[ωB97X-D3(BJ)] O-transfer channel of the gas-phase IrH(CO)₃ + N₂O reaction leading to IrH(O)(CO)₃ + N₂ (remark: a species has a lower, rearranged form): Ir-O distance (new bond, first product) = 1.83 Å, MBO of the newly formed Ir–O bond in product 1 = 1.37, charge on Ir in the first product from Hirshfeld population analysis = 0.14 e